DFT results

| compound | system | functional | remark | result |
|---|---|---|---|---|
| gas-phase reaction Ti(tBu)(OMe)3 → Ti(OMe)3 + tBu | - | ωB97M(2)//PBE0-D3(BJ) | - | bond dissociation enthalpy at 298 K 210.3 kJ/mol |
| gas-phase reaction ReCl4 → ReCl3 + Cl | - | ωB97M(2)//PBE0-D3(BJ) | a ground state's spin is unsure | bond dissociation enthalpy at 298 K 315.7 kJ/mol |
| gas-phase reaction Ga(acnac)3 → Ga(acnac)2 + acnac | acnac: 4-methylamino-3-penten-2-onato | PBE0-D3(BJ) | not checked against measurements | bond dissociation enthalpy at 298 K 339.8 kJ/mol; reaction entropy at 298 K and 1 bar 247 J/(mol K) |
| the gas-phase reaction AlH2(SMe) → AlH2 + SMe | - | CCSD(T)//PBE0-D3(BJ) | not checked against measurements | bond dissociation enthalpy at 298 K 378.4 kJ/mol |
| the gas-phase reaction MgF → Mg + F | - | PBE0-D3(BJ) | not checked against measurements | bond dissociation enthalpy at 298 K 429.4 kJ/mol; reaction entropy at 298 K and 1 bar 86 J/(mol K) |
| gas-phase reaction Rh(EtCp)(chd) → Rh(EtCp) + chd | chd: 1,3-cyclohexadiene | ωB97M(2)//PBE0-D3(BJ) | not checked against measurements | bond dissociation enthalpy at 298 K 377.9 kJ/mol |
| gas-phase reaction LaF → La + F | - | PBE0-D3(BJ) | not checked against measurements; spin-orbit coupling is treated only roughly; a ground state's spin is unsure | bond dissociation enthalpy at 298 K 643.3 kJ/mol; reaction entropy at 298 K and 1 bar 102 J/(mol K) |
| gas-phase reaction Al(Me-amd)3 → Al(Me-amd)2 + Me-amd | Me-amd: N,N'-dimethylacetamidinato | ωB97M-V//PBE0-D3(BJ) | not checked against measurements | bond dissociation enthalpy at 298 K 473.9 kJ/mol; Gibbs energy of reaction at 298 K and 1 bar 416 kJ/mol; Gibbs energy of reaction at 500 K and 1 bar 373 kJ/mol; Gibbs energy of reaction at 700 K and 1 bar 329 kJ/mol |
| gas-phase reaction AsMe2(iPr) → AsMe2 + iPr | - | ωB97M-V//PBE0-D3(BJ) | - | bond dissociation enthalpy at 298 K 248.8 kJ/mol; Gibbs energy of reaction at 298 K and 1 bar 190 kJ/mol; Gibbs energy of reaction at 500 K and 1 bar 150 kJ/mol; Gibbs energy of reaction at 700 K and 1 bar 111 kJ/mol |
| the gas-phase reaction SiCl4(C2H4) → SiCl4 + C2H4 | - | PBE0-D3(BJ) | not checked against measurements; a ligand is only loosely held | bond dissociation enthalpy at 298 K 5.0 kJ/mol; reaction entropy at 298 K and 1 bar 96 J/(mol K) |
| the gas-phase reaction Hf(iPr)(NMe2)3 → Hf(NMe2)3 + iPr | - | PBE0-D3(BJ) | not checked against measurements | bond dissociation enthalpy at 298 K 276.0 kJ/mol; reaction entropy at 298 K and 1 bar 191 J/(mol K) |
| gas-phase reaction Ba(iPr-fmd)2 → Ba(iPr-fmd) + iPr-fmd | iPr-fmd: N,N'-diisopropylformamidinato | r2SCAN-D4//PBE0-D3(BJ) | not checked against measurements | bond dissociation enthalpy at 298 K 383.2 kJ/mol |
| gas-phase reaction GeMe2(NMe2)2 → GeMe2(NMe2) + NMe2 | - | CCSD(T)//PBE0-D3(BJ) | not checked against measurements | bond dissociation enthalpy at 298 K 316.4 kJ/mol |
| gas-phase reaction Sb(SMe)3 → Sb(SMe)2 + SMe | - | ωB97M-V//PBE0-D3(BJ) | not checked against measurements | bond dissociation enthalpy at 298 K 234.7 kJ/mol; Gibbs energy of reaction at 298 K and 1 bar 186 kJ/mol; Gibbs energy of reaction at 500 K and 1 bar 151 kJ/mol; Gibbs energy of reaction at 700 K and 1 bar 116 kJ/mol |
| gas-phase reaction Ge(SiH3)4 → Ge(SiH3)3 + SiH3 | - | r2SCAN-D4//PBE0-D3(BJ) | - | bond dissociation enthalpy at 298 K 271.3 kJ/mol |
| the gas-phase reaction W(CO)5(N2) → W(CO)4(N2) + CO | - | r2SCAN-D4//PBE0-D3(BJ) | this method missed its lab check | bond dissociation enthalpy at 298 K 195.2 kJ/mol |
| gas-phase reaction Ag(hfac)(NMe3) → Ag(hfac) + NMe3 | hfac: hexafluoroacetylacetonato | PBE0-D3(BJ) | not checked against measurements | bond dissociation enthalpy at 298 K 111.5 kJ/mol; reaction entropy at 298 K and 1 bar 157 J/(mol K) |
| gas-phase reaction Hf(NEt2)(OMe)3 → Hf(NEt2)(OMe)2 + OMe | - | ωB97M-V//PBE0-D3(BJ) | not checked against measurements | bond dissociation enthalpy at 298 K 485.2 kJ/mol; Gibbs energy of reaction at 298 K and 1 bar 435 kJ/mol; Gibbs energy of reaction at 500 K and 1 bar 398 kJ/mol; Gibbs energy of reaction at 700 K and 1 bar 360 kJ/mol |
| gas-phase reaction SiCl3(NEtMe) → SiCl2(NEtMe) + Cl | - | CCSD(T)//PBE0-D3(BJ) | - | bond dissociation enthalpy at 298 K 457.6 kJ/mol |
| gas-phase reaction MnI(CO)5 → MnI(CO)4 + CO | - | ωB97M(2)//PBE0-D3(BJ) | this method missed its lab check | bond dissociation enthalpy at 298 K 148.8 kJ/mol |
| gas-phase reaction GeBr → Ge + Br | - | PBE0-D3(BJ) | - | bond dissociation enthalpy at 298 K 339.2 kJ/mol; reaction entropy at 298 K and 1 bar 86 J/(mol K) |
| gas-phase reaction InI2 → InI + I | - | CCSD(T)//PBE0-D3(BJ) | not checked against measurements | bond dissociation enthalpy at 298 K 85.9 kJ/mol |
| the gas-phase reaction Sr(Me-amd)2 → Sr(Me-amd) + Me-amd | Me-amd: N,N'-dimethylacetamidinato | ωB97M-V//PBE0-D3(BJ) | not checked against measurements | bond dissociation enthalpy at 298 K 400.4 kJ/mol; Gibbs energy of reaction at 298 K and 1 bar 343 kJ/mol; Gibbs energy of reaction at 500 K and 1 bar 302 kJ/mol; Gibbs energy of reaction at 700 K and 1 bar 261 kJ/mol |
| the gas-phase reaction CuCp(PEt3) → CuCp + PEt3 | - | CCSD(T)//PBE0-D3(BJ) | - | bond dissociation enthalpy at 298 K 244.9 kJ/mol |